* Mn2VGe in Fm-3m, (110) surface: RPBE (remark: on (110), C next to Mn and V, O to V) barrier to splitting adsorbed CO in RPBE 1.46 eV, transition-state energy for splitting CO in RPBE -0.25 eV
* LuMnRu in Imma, (101) surface: RPBE (remark: on (101), C next to Lu, Mn and Ru, O to Lu and Mn) barrier to splitting adsorbed CO in RPBE 0.79 eV, energy of CO's fragments side by side in RPBE -2.86 eV